DFT results

r2SCAN+rVV10 on rescaled PBEsol geometries run on Ti (P6_3/mmc), loosely packed step along the [1-100] direction on the (0001) facet, unreconstructed, one layer high, from the vicinal (11-24) surface with terraces 2.9 Å wide, mean of two alternating steps (remark: run without spin, though a magnetic state lies lower; such dipoles came out smaller than the few measured ones) finished: step-edge dipole p_step per unit cell along the step (positive if the work function drops) = 0.638 D
LDA on rescaled PBEsol geometries run on Ag (Fm-3m), close-packed ledge of type A, with a fourfold microfacet, on (111)-oriented surfaces, unreconstructed, one layer high, from the vicinal (557) surface with terraces 14.1 Å wide (remark: such dipoles came out smaller than the few measured ones) finished: step-edge dipole p_step per unit cell along the step (positive if the work function drops) = 0.099 D